Computed values

When Mo substituting for Si at the coincidence interface of tetragonal MoSi2(110) with Ti-terminated TiN(111) (one antisite atom per 0.71 nm², matched at 4:9 surface cells, rotated by 0.1°, TiN strained by 0.9% and 0.6%) is calculated with GGA-PBEsol (remark: not checked against measurements; an idealized interface, with no sites tried inside the TiN), the minimum segregation energy over all sites, relative to a substitutional site in bulk MoSi2 (negative if bound) is -2.30 eV. When a H interstitial defect (H_{i}) in zinc-blende GeSi (ordered structure, +1 charge state, defect concentration 1×10²⁰ cm⁻³, 300 K, RTA, electron-phonon scattering neglected) is calculated with r2SCAN + T-matrix and Boltzmann transport (remark: this method missed its lab check on dopants that give free carriers; the real, disordered material conducts heat much less well; rough, as an atom is too loosely held to be harmonic), the ν at 50% cumulative κ_L is 1.8 THz and the phonon mean free path Λ corresponding to a normalized cumulative thermal conductivity of 50% is 1000 nm. When a Zn atom (neighbours O at 1.87, 1.91 and 2.06 Å; nearest metal Ga at 2.66 Å; 1.68 Å from the defect) at an O vacancy holding one H (charge 0; as H on metal; the missing O was bonded to 1 Ga and 3 Zn; nearest metals Zn at 1.7 Å, Ga at 1.8 Å, Zn at 2.0 Å, In at 3.2 Å and Ga at 3.5 Å) in amorphous multicomponent oxide with In, Ga and Zn cations in a mole ratio of 3:2:1 is calculated with HSE06 on r2SCAN geometries (remark: a learned potential made the glass; this form is never the stable one in HSE06), the atomic s spin population ρ_s in the PAW sphere is 0.036 electrons, the p-projected spin density integrated over the atomic PAW sphere is 0.050 electrons and the d spin density integrated over the atom's PAW sphere is 0.018 electrons. We ran LAK on r2SCAN geometries on an O atom (neighbours Ga at 1.88 Å (which has 5 O), Ga at 1.90 Å (5 O), Ga at 1.95 Å (5 O); H at 2.21 Å; 2.21 Å from the defect) at interstitial H (charge 0; as H on metal; nearest metals Ga at 1.8 Å, Ga at 2.5 Å, Ga at 2.5 Å, Ga at 2.8 Å and Ga at 3.0 Å) in amorphous Ga2O3 (remark: a learned potential made the glass; this form is never the stable one in HSE06) and found that its atomic s spin population ρ_s in the PAW sphere is 0.006 electrons and its p-projected spin density integrated over the atomic PAW sphere is 0.060 electrons. We ran DFT-LDA on ZrO2 in the polar orthorhombic (Pca2₁) phase with anion-site N (3.12%) and compensating vacancies on 1.56% of the O sites ((111) film, biaxial misfit strain 0%, Zr32O61N2 computational cell, one domain, axis 1 longest, P defined relative to fluorite and pointing along axis 3) (remark: not checked against measurements) and found that its elastic constant C11 is 397 GPa, its elastic constant C22 is 393 GPa, its elastic constant C33 is 388 GPa, its elastic constant C23 is 139 GPa, its elastic constant C13 is 132 GPa and its elastic constant C12 is 165 GPa. When the Si2N• dangling-bond center near the nitrided SiO2/Si(110) interface (0.3 Å into the amorphous SiO2 from interface 2, total charge 0, reaction: N• + H2 → N-H + H) is calculated with HSE (remark: one path at one site in one model; the released atom ends up bonded, not free; not checked against measurements), the energy barrier from the initial state to the transition state is 0.55 eV, the reverse energy barrier is 1.64 eV and the energy difference between final and initial states, E_f − E_i is -1.09 eV. We ran RPBE on Cl incorporated on the Au sublattice (Cl_{Au}) in purple plague (AuAl2) (Fm-3m) (remark: not checked against measurements) and found that its defect formation energy relative to the lowest-energy Cl site at the Au-rich limit where a native defect becomes spontaneous is 1.31 eV, its defect formation energy relative to the lowest-energy Cl site at the Al-rich limit where a native defect becomes spontaneous is 0.00 eV and its formation energy relative to the most stable Cl site, at the midpoint of the chemical potential range is 0.16 eV. When iodine atom replacing selenium in a free-standing InSe monolayer is calculated with rev-vdW-DF2, the thermodynamically stable charge state with the Fermi level at mid-gap is 1 e. We ran r2SCAN-D4//ωB97X-D3(BJ) on SnCl2⁻ formation by DEA to SnCl2·THF with loss of THF in the gas phase (thf: tetrahydrofuran) (remark: not checked against measurements) and found that its thermodynamic threshold (T = 0 K) is -0.78 eV. When HfNi4As2 (P42/mnm) (r2SCAN structure) is calculated with r2SCAN + spin-orbit coupling, the product of bulk resistivity and electron mean free path for current along a, with constant mean free path is 15.0 ×10⁻¹⁶ Ω m², the (ρ₀λ)_c, constant mean free path is 9.36 ×10⁻¹⁶ Ω m² and the constant-mean-free-path ρλ (harmonic mean over the three principal axes) is 12.5 ×10⁻¹⁶ Ω m². When an O atom (neighbours Ga at 1.92 Å (which has 4 O), Ga at 1.98 Å (4 O), Zn at 2.06 Å (4 O), Zn at 2.09 Å (4 O); 1.46 Å from the defect) at an O vacancy (charge +2; the missing O was bonded to 1 In, 1 Ga and 2 Zn; nearest metals Zn at 1.7 Å, Zn at 2.1 Å, Ga at 2.3 Å, In at 2.7 Å and Zn at 3.1 Å) in amorphous In-Ga-Zn oxide (In:Ga:Zn = 1:1:4) (1 eV broadening, energy scale calibrated to ZnO's measured peak) is calculated with r2SCAN with a full core hole (remark: such values missed their lab check; a learned potential made the glass), the onset energy of the oxygen K-edge NEXAFS spectrum at the 0.25 Mb level is 533.11 eV, the centroid energy of the O K-edge absorption spectrum between 528 and 548 eV is 538.21 eV and the position of the only O K-edge absorption peak is 534.9 eV. We ran ωB97M-V//ωB97X-D3(BJ) on the gas-phase dissociation EtPO3H2⁺ → CH3CH2P(O)OH⁺ + OH (parent molecule: ethylphosphonic acid) (remark: not checked against measurements) and found that its ΔE of dissociation at 0 K is 2.38 eV.